compound  functional  remark  result
tetragonal Ti4O5(101)/tetragonal Ba4Sb2O(101) stack  r2SCAN+rVV10  this method failed a lab check: work of separation  work of separation W_sep 1.56 J/m^2
P41212 TeO2(100) on Fddd RuAl2(101), fit 2  r2SCAN+rVV10  -  work of separation W_sep 3.37 J/m^2; minimum distance across the interface d_min 1.77 Å; interfacial dipole energy -0.621 eV
hexagonal neodymium oxide (0001)/cubic germanium(111) heterojunction  r2SCAN+rVV10 with HSE06 band edges  4f levels left out  valence band lineup (Nd2O3 measured from Ge) -3.79 eV; conduction band lineup (Nd2O3 measured from Ge) 0.812 eV
hexagonal gallium nitride (10-10)/orthorhombic beryllium silicon nitride (010) heterojunction  r2SCAN+rVV10 with HSE06 band edges  -  valence band lineup (GaN measured from BeSiN2) 0.711 eV; conduction band lineup (GaN measured from BeSiN2) -2.59 eV
zinc(0001) on top of yttrium orthoaluminate (100)  r2SCAN+rVV10  -  metal–substrate distance 2.40 Å
hexagonal Ta4AlC3(0001)/tetragonal Bi2OS2(001) interface  r2SCAN+rVV10 with HSE06 band edges  this method failed a lab check: a barrier's change between two metals on one substrate  Φ_Bp 1.44 eV
tetragonal zirconia(100)/cubic germanium telluride (110) stack, coincidence cell 2  r2SCAN+rVV10  -  work of separation W_sep 0.765 J/m^2; minimum distance across the interface d_min 1.88 Å; interfacial dipole energy -1.57 eV
trigonal Sb2Te(0001)/γ-Bi2MoO6(100) interface  r2SCAN+rVV10 with HSE06 band edges  this method failed a lab check: a barrier's change between two metals on one substrate  Φ_Bn 0.0695 eV; Φ_Bp 2.98 eV